Task: estimate the HSE06 result for Cd2InLiSe4 (#121) (+1.5% (001) biaxial strain).
Answer: volume 28.0 Å³/atom

Task: estimate the HSE06 result for Y4SeTe2 (R-3m).
Answer: volume 28.8 Å³/atom